Calculated properties

## InCr4NiSe8 in F-43m, +2.25% uniaxial strain along [001]
HSE06 results
remark: doubtful: the run may have ended in a false, metastable or unconverged electronic or spin state
calculated energy gap: 0.00 eV

## AuCl3 in P21/c
HSE06+D3(BJ) results
calculated energy gap: 2.25 eV

## Ge4RuP4 in P1, -1.5% uniaxial strain along [100]
HSE06 results
remark: doubtful: the k-points may have missed a band edge, or a crossing of bands
calculated energy gap: 1.90 eV

## MgCuGaTe3 in Cm, at the lattice parameters of MgCuInTe3
B1WC results
calculated energy gap: 1.07 eV